Calculated properties

gaseous YI, name: yttrium monoiodide by ωB97M-V//ωB97X-D3(BJ) -> Y 4d character of the added electron's orbital in the geometry-optimised anion 79 %, proportion of the additional electron's orbital in the relaxed negative ion not described by the free atoms' occupied shells 21 %, RMS orbital radius of the additional electron in the relaxed negative ion 1.7 Å